Computed values

| Crystal | Theory | Remark | Barrier height ΦBn [eV] | Barrier height ΦBp [eV] |
|---|---|---|---|---|
| ScB2 on InAlP2(110) | r²SCAN with HSE06 band edges | this method failed its lab check | 1.09 | 1.14 |
| Pnma PtSi (100) on P42/nmc HfO2 (101) | r²SCAN+rVV10 with HSE06 band edges | this method failed a lab check: a barrier's change between two metals on one substrate | 2.27 | 4.03 |